Calculated properties

GeBiSbTe4 (R3m, No. 160), atomically thin sheet, 1L
functional: rVV10
nearest-neighbor distance averaged over all atoms: 3.036 Å
thickness d from the bottommost to the topmost atom: 11.43 Å
lattice parameter along the a axis: 4.339 Å

Ga3AlP2As2 (Cm, No. 8), (010) facet, thickness t = 3.9 Å
functional: PBEsol
nearest-neighbor distance averaged over all atoms: 2.325 Å
z_max − z_min of the slab's atomic positions: 2.622 Å
separation of the closest pair of atoms: 2.284 Å

PdNi3 (Pmmm), (110) surface, 4.1 Å film
functional: PBEsol
nearest-neighbor distance averaged over all atoms: 2.429 Å
z_max − z_min of the slab's atomic positions: 2.249 Å
separation of the closest pair of atoms: 2.389 Å

Hf4S4Te3Se, sheet
functional: r²SCAN
nearest-neighbor distance averaged over all atoms: 2.635 Å
thickness d from the bottommost to the topmost atom: 3.751 Å
lattice parameter along the a axis: 7.565 Å
lattice constant b: 13.06 Å
average distance d_avg from Se to the 3 nearest atoms: 2.655 Å
average distance d_avg from Te to the 3 nearest atoms: 2.881 Å

TaC (P63/mmc), (11-20) surface, 3.7 Å film
functional: PBE
nearest-neighbor distance averaged over all atoms: 2.043 Å
z_max − z_min of the slab's atomic positions: 1.909 Å
separation of the closest pair of atoms: 2.043 Å

In2SeS (Cm, No. 8), atomically thin sheet, layer count 2
functional: PBE+D3(BJ)
nearest-neighbor distance averaged over all atoms: 2.577 Å
thickness d from the bottommost to the topmost atom: 13.68 Å
average interlayer spacing: 8.215 Å

HfMoSi (Pnma, No. 62), (001) facet, thickness t = 8.2 Å
functional: PBE
nearest-neighbor distance averaged over all atoms: 2.582 Å
z_max − z_min of the slab's atomic positions: 6.516 Å
separation of the closest pair of atoms: 2.496 Å

YTlGe (Cmcm, No. 63), (010) facet, thickness t = 20.7 Å
functional: PBE
nearest-neighbor distance averaged over all atoms: 2.979 Å
z_max − z_min of the slab's atomic positions: 18.65 Å
separation of the closest pair of atoms: 2.901 Å

Ru2PAs (Pmn21), (010) surface, 16.9 Å film
functional: PBEsol
nearest-neighbor distance averaged over all atoms: 2.387 Å
z_max − z_min of the slab's atomic positions: 16.13 Å
separation of the closest pair of atoms: 2.303 Å

CdSnS2 (R3m, No. 160), atomically thin sheet, layer count 2
functional: r2SCAN+D3(BJ)
nearest-neighbor distance averaged over all atoms: 2.540 Å
thickness d from the bottommost to the topmost atom: 12.55 Å
average interlayer spacing: 7.733 Å

Zn2C (P42/mnm), (001) surface, 8.2 Å film
functional: r²SCAN
nearest-neighbor distance averaged over all atoms: 1.964 Å
z_max − z_min of the slab's atomic positions: 6.375 Å
separation of the closest pair of atoms: 1.899 Å

B20 rhodium monosilicide (P213, No. 198), (001) facet, thickness t = 7.1 Å
functional: PBE
nearest-neighbor distance averaged over all atoms: 2.436 Å
z_max − z_min of the slab's atomic positions: 5.360 Å
separation of the closest pair of atoms: 2.419 Å